DFT results

crystal  symmetry  system  theory  remark  result
TaRu5  C2/c  neutral Ru-on-Ta antisite, 36-atom cell, Ru-rich  AM05  doubtful: it includes the strain energy of another functional's geometry  E_form 0.65 eV
LaYCu4O8  I-4  -  DFT (PBEsol)  -  heat of formation -1.74 eV/atom
AuTi6As2 (10-10)  P-62m  6.1 Å slab  r2SCAN+D3(BJ)-ATM+SOC  doubtful: it includes the strain energy of another functional's geometry  E_surf 2.21 J/m²
Ga3PtNb2  P63/mmc  neutral Pt vacancy (VPt), supercell size: 36 atoms  DFT-LDA  -  N(E) within ~0.4 eV of EF 0.427 states/eV per atom
HgSnBi2  Fm-3m  Al substituting for Sn, 1 in 8  optPBE-vdW  doubtful: it includes the strain energy of another functional's geometry  substitution energy E_sub 0.09 eV
K2H6CoP2O8  C2/m  N substitutional on O (NO) (2-fold site), 1/16 substitution  GAM  doubtful: the moment doesn't fit the electron count, so bands are partly filled on this k-mesh  total spin magnetic moment of the cell 6.519 μB; largest local spin magnetic moment μ_spin 2.727 μB
Ca2Zn7Al  P-4m2  Sc substituting for Ca, 1 in 8  r2SCAN meta-GGA  -  N(E) within ~0.4 eV of EF 0.415 states/eV per atom
WBa3O6 (010)  C2/m  6.1 Å slab  HSE06 hybrid DFT  -  E_surf 0.57 J/m²